First-principles data

1. Cs2TeCl4Br2 (I4/mmm), neutral Va_Br, 36-atom simulation cell: LDA (remark: doubtful) computed largest energy gap near the Fermi level 1.128 eV